Simulation summary

When tetragonal Ir3Ge (space group I4/mcm) is calculated with PET-MAD-S 1.6 (machine-learned potential), the bulk modulus B is 251 GPa.

When In5AlP6 (space group P3m1) is calculated with PET-MAD-S 1.6 (machine-learned potential), the bulk modulus B is 67 GPa.

We ran DFT-r2SCAN on tetragonal SrSiN2 (space group I-42d) and found that its bulk modulus B is 146 GPa.

When Ba2SrIn2AsP3 (space group Cm) is calculated with DFT-PBEsol, the bulk modulus B is 44 GPa.

When rhombohedral Pb2HfSnO6 (space group R3) is calculated with DFT-PBEsol, the bulk modulus B is 37 GPa.

When trigonal ordered PbSi0.25Ge0.75 (space group P3m1) is calculated with PET-OMAD-S (machine-learned potential), the bulk modulus B is 41 GPa.

When monoclinic Ba2SrMg2As4 (space group C2/m) is calculated with DFT-PBEsol, the bulk modulus B is 43 GPa.

We ran PET-OMAD-S+D3(BJ) (machine-learned potential) on monoclinic BaCa3MgTe5 (space group Cm) and found that its bulk modulus B is 42 GPa.